DFT results

crystal & symmetry & theory & near-Fermi-level density of states (DOS, window half-width ≈ 0.4 eV) [states/eV per atom] \\
\hline
La2NiCuGe4 & C2 & DFT-PBEsol & 0.356 \\